First-principles data

With B3LYP-D4/C-PCM, we obtain for aqueous Si(CH(CH3)2)(OH)2-OSiH3 (before any attack on the bond shown by the dash) a Si-O distance (bond to the leaving group) of 1.638 Å.
With HSE06 on r²SCAN geometries, we obtain for an extra Ru atom in amorphous La2Si2O7 (charge +3, Fermi level at mid-gap, mean over cells' lowest sites) (remark: not checked against measurements; a learned potential made the glass; the glass settled further in some cells) a solution energy (against a free Ru atom) of -2.41 eV.
With HSE06 on r²SCAN+rVV10 geometries, we obtain for layered hexagonal phase of AlN with germanium on 6.25% of the cation sites and a compensating cation-vacancy concentration of 2.08% of those sites, constrained to stay flat (stress-free, one quasi-random Al44Ge3N48 cell) (remark: this method missed its lab check) a calculated band gap (counting any defect levels) of 4.22 eV.
With transition-state theory on r²SCAN+rVV10, we obtain for the reaction SiH4(g) → SiH3* + H* (dissociative adsorption) at the two atoms of one dimer (bare Si and bare Si) on clean Si0.5Ge0.5(001)-2×1 (2.46 nm² cell) (remark: this method missed its lab check on barriers; one random arrangement of the alloy) a log10 of the rate of crossing the barrier in s⁻¹ (from the gas at 1 Torr, per free site, 400 °C) of 3.3, a log10 of the rate of crossing the barrier in s⁻¹ (from the gas at 1 Torr, per free site, 600 °C) of 3.2, a log10 of the rate of crossing the barrier in s⁻¹ (from the gas at 1 Torr, per free site, 800 °C) of 3.2, a log10 of the rate of crossing the barrier in s⁻¹ (from the gas at 1 Torr, per free site, 1000 °C) of 3.3, a log10 of the rate constant of crossing the barrier in s⁻¹ (from the adsorbed state, 400 °C) of 9.4 and a log10 of the rate constant of crossing the barrier in s⁻¹ (from the adsorbed state, 600 °C) of 10.0.
With PBEsol + a wind-force scattering model, we obtain for the jump of one host Hf atom into a neighboring Hf vacancy in HfSi2 in Cmcm (3.66 Å jump with fractional vector -1, 0, 0) (remark: the same calculation in r2SCAN missed its lab check; another atom leaves its site on the way; its sign is often wrong in transition metals) an electron-wind coefficient K, the wind's effective charge times the resistivity (negative if pushed along the electron flow) (current along the jump) of -238 μΩ cm.
With r²SCAN ΔSCF on r²SCAN+rVV10 geometries, we obtain for a Br atom (bonded to H, and to Rh of the surface) of intact adsorbed HBr on clean (111) surface of rhodium (coverage 1.01 per nm²) (remark: at best metastable, as a reacted form is lower) a core-level Br 3d5/2 binding energy (from the Fermi level, calibrated to one measured line) of 70.56 eV.
With r²SCAN ΔSCF on r²SCAN+rVV10 geometries, we obtain for a surface Hf atom (bonded to 6 O, and to O and C of the adsorbate; 1.6 Å below the adsorbate-free surface's top heavy atom) beside intact adsorbed CO2 on hydroxylated monoclinic HfO$_{2}$(-111) surface (2.3 terminal OH/nm², 2.3 bridging OH/nm²) (coverage 0.76 per nm²) (remark: its lab check passed, but had no case like this; at best metastable, as a reacted form is lower; less sure for a transition metal in a compound) a core-level Hf 4f7/2 binding-energy shift (relative to the substrate's own line) of 0.34 eV, an initial-state part of the Hf 4f7/2 shift (relative to the substrate's own line) of 0.19 eV and a final-state (screening) part of the Hf 4f7/2 shift (relative to the substrate's own line) of 0.15 eV.
With scalar-relativistic r²SCAN, we obtain for an isolated pair of neutral Cr and Hf atoms (lowest electronic state found, the interaction energy over the bare nuclei's repulsion) (remark: not checked against measurements) a screening function (0.3 Å apart) of 0.115, a screening function (0.35 Å apart) of 0.0895, a screening function (0.4 Å apart) of 0.0694, a screening function (0.45 Å apart) of 0.0541, a screening function (0.5 Å apart) of 0.0428 and a screening function (0.6 Å apart) of 0.0277.
Calculations on the reaction B(CH3)3(g) → B(CH3)2* + CH3* (dissociative adsorption) at two neighbouring atoms of a step's edge (bare Si and bare Si) on otherwise H-covered 4H-SiC(000-1) with bilayer steps (2.62 nm² cell) with HSE06-D3(BJ)//r²SCAN+rVV10 (remark: not checked against measurements; a structure isn't fully relaxed; its electronic state is in doubt) yield an adsorption energy before reaction (negative if bound) of -1.31 eV and a reaction energy (from the separated reactants to the product) of -2.70 eV.
Calculations on CaGa$_{2}$ in P6$_{3}$/mmc (r2SCAN structure) with r²SCAN + Boltzmann transport with a constant mean free path (remark: this method missed its lab check; the mean Hall coefficient's sign depends on the scattering that is assumed; the bands' parts of the mean Hall coefficient nearly cancel, so unequal scattering could change even its sign) yield an ordinary weak-field Hall coefficient at 295 K (negative if electron-like) (field along a) of -0.296 ×10⁻¹⁰ m³/C, an ordinary weak-field Hall coefficient at 295 K (negative if electron-like) (field along c) of -18.2 ×10⁻¹⁰ m³/C and an ordinary weak-field Hall coefficient at 295 K (negative if electron-like) (averaged over directions) of -6.26 ×10⁻¹⁰ m³/C.
With scalar-relativistic CCSD(T), we obtain for the nitrogen–technetium neutral-atom pair in isolation (lowest electronic state found, relative to the separate atoms) (remark: not checked against measurements) an interaction energy (1.3 Å apart) of -0.224 eV and an interaction energy (1.4 Å apart) of -3.042 eV.
With RPBE-D3//r²SCAN+rVV10, we obtain for PH2(tBu) adsorbed on α-cristobalite SiO2(101) with 4.9 single silanols per nm² (coverage 0.61 per nm², intact) (remark: the same calculation in r2SCAN+rVV10 missed its lab check) an adsorption energy (negative if bound) of -0.54 eV.